crystal & symmetry & system & expt. & theory & result \\
\hline
C54-titanium disilicide & - & (100) facet, 6.0 Å thick & - & r2SCAN & DOS within ~0.2 eV of E_F 0.608 states/eV per atom \\
cubic zinc rhodium oxide (ZnRh2O4) & Fd-3m & neutral Rh vacancy, calculated in a cell of 56 atoms & - & r2SCAN & total magnetization of the cell 1 μB; maximum spin magnetic moment on a single atom 0.087 μB \\
rock salt lithium chloride & Fm-3m & (110) facet, 7.2 Å thick & bulk LiCl (NaCl structure, Fm-3m): band gap 9.4 eV & PBE & calculated direct band gap 5.162 eV \\
Nb5Se2S2 & C2/m & - & - & LAK & DOS within ~0.4 eV of E_F 0.457 states/eV per atom \\